Simulation summary

DFT (PBE) run on Cs2PbGeI2Br4 (I4/mmm) (remark: doubtful: it includes the strain energy of another functional's geometry) finished: alloy formation enthalpy from the Fm-3m parent compounds Cs2PbGeI6 and Cs2PbGeBr6 = 2.893 meV/atom